Computed values

| compound | symmetry | system | theory | remark | result |
|---|---|---|---|---|---|
| bare α-Al2O3(0001) | - | O atom (bonded to C, and to Al of the surface; O-C 1.17 Å, O-surface Al 2.05 Å; one of 2 alike) of intact adsorbed dicobalt hexacarbonyl tert-butylacetylene, coverage 0.73 per nm² | r²SCAN on r²SCAN+rVV10 geometries | a bond of the surface opens | atoms-in-molecules (AIM) charge on O in the ground state -1.26 e; initial-state O 1s CLS range over like atoms (max − min) 0.08 eV |
| 2H-molybdenum disulfide | P6<sub>3</sub>/mmc | Vac<sub>S</sub>-Ta<sub>Mo</sub> associate, 2H polytype, at the measured lattice, charge -1, atom: Ta with 5 S at 2.41 to 2.43 Å and 2 Mo at 3.08 Å, part of the defect | HSE06 ΔSCF on r²SCAN geometries | such values missed their lab check, which had only other elements; the frozen core may make Ta's shifts 10 to 20% too large | Ta 4f BE shift referenced to the tantalum-on-molybdenum defect with charge -1 0.08 eV |
| bare AlN(10-10) | - | surface Al atom (bonded to 3 N, and to O of the adsorbate; level with the adsorbate-free surface's top heavy atom; Al-N 1.78 to 1.90 Å, Al-adsorbate O 1.87 Å; one of 2 alike) beside reacted dicobalt hexacarbonyl tert-butylacetylene (rearranged), coverage 0.59 per nm² | r²SCAN on r²SCAN+rVV10 geometries | other products may be lower | atoms-in-molecules (AIM) charge on Al in the ground state 2.41 e; Al Bader charge (core-hole state, incl. hole charge) 2.72 e; initial-state Al 2p3/2 CLS range over like atoms (max − min) 0.05 eV |
| BN | F-43m | C on B's site next to O on N's site, charge 0, C3v symmetry | PBEsol at r²SCAN's lattice | - | ⟨d(C–N)⟩ (defect C, 3 neighbors, 96-site cell, 1 k-point) 1.461 Å; ⟨d(O–B)⟩ (defect O, 3 neighbors, 96-site cell, 1 k-point) 1.525 Å |